DFT results

crystal	symmetry	theory	result	lab value
BaYAuSe3	Cmcm, #63	r2SCAN+rVV10	E_f -1.75 eV atom⁻¹	-
lead titanate (PbTiO3)	P2/c, #13	r2SCAN, harmonic	lowest Γ-point optical phonon frequency (r2SCAN, negative if imaginary) 53 cm-1; largest vibrational wavenumber at the Brillouin-zone centre (r2SCAN, LO shift omitted) 895 cm-1; lowest r2SCAN vibrational frequency among modes that double the unit cell (negative for an imaginary mode) 17 cm-1; phonon ω_min (r2SCAN, negative if imaginary, else 0) 0 cm-1; maximum phonon energy ħω_max (r²SCAN) 916 cm-1; r2SCAN phonon frequency averaged over all modes 317 cm-1	PbTiO3 (tetragonal, P4mm): highest zone-centre phonon = 794 cm⁻¹ (single crystal, A1(LO3) mode, Raman)
AlPO4-34	R-3	r2SCAN+rVV10	E_f -2.84 eV atom⁻¹	AlPO4 (α, berlinite): formation enthalpy = -1733.8 kJ/mol, or -2.995 eV/atom (298.15 K)
Ca4Y2Mn3Al9 (112)	C2/m, #12	r²SCAN	surface energy γ 1.17 J/m^2	-